Calculated properties

According to PBEsol, the Mo(Fe) defect in CrFe2Ni9 (P4/mmm) (sublattice concentration 1/8) has a density of states within about 0.4 eV of the Fermi energy of 1.063 states/eV per atom, a spin polarisation of the electronic states near the Fermi level of -7.78 %, a total spin magnetic moment of the cell of 41.14 Bohr magnetons and a largest local spin magnetic moment μ_spin of 2.992 Bohr magnetons.